Q: What does PBEsol give for BCMg<sub>4</sub> (P3m1)?
A: The ΔE<sub>f</sub> is 0.07 eV per atom.

Q: What does HSE06 give for a neutral Cd vacancy in FrCdCl3 (Pm-3m) (40-atom cell, from the pure elements) (remark: doubtful: it includes the strain energy of another functional's geometry)?
A: The formation energy is 6.29 eV.

Task: estimate the r²SCAN result for Ge substituting for Si in Sc6SiS5 (C2/m) (1 in 4).
Answer: lattice parameter a 6.450 Å, b-axis length 11.16 Å, unit-cell parameter c 6.446 Å, average distance from the impurity site to the 6 nearest atoms 2.623 Å and per-atom volume change ΔV/V<sub>0</sub> 0.091 %

Task: estimate the r2SCAN+SOC result for the (110) surface of C<sub>4</sub>NbTa<sub>2</sub>W (P4mm) (11.1 Å thick film).
Answer: density of states within about 0.2 eV of the Fermi energy 0.394 states/eV per atom